Simulation summary

With r2SCAN, we obtain for monoclinic intermetallic BaMg9Ga3 (C2/m) an energy of formation of -0.15 eV/atom.
Calculations on monoclinic intermetallic BaAg2In3 (C2/m) with r2SCAN yield an energy of formation of -0.35 eV/atom.
With r2SCAN, we obtain for Ti4TaMn5 (P4/mmm) an energy of formation of -0.12 eV/atom.
Calculations on La2Cu4Al5 (Fmmm) with r2SCAN yield an energy of formation of -0.39 eV/atom.
Calculations on monoclinic barium lanthanum aluminum antimonide Ba2LaAl2Sb4 (C2/m) with r2SCAN+rVV10 yield an energy of formation of -0.93 eV/atom.
With r2SCAN+rVV10, we obtain for monoclinic NpOBr2 (Cm) an energy of formation of -2.39 eV/atom.
With r2SCAN+U, we obtain for monoclinic copper palladium fluoride CuPd3F9 (Cc) an energy of formation of -1.41 eV/atom.
With r2SCAN, we obtain for hexagonal barium aluminum silicide BaAlSi (P-6m2) an energy of formation of -0.47 eV/atom.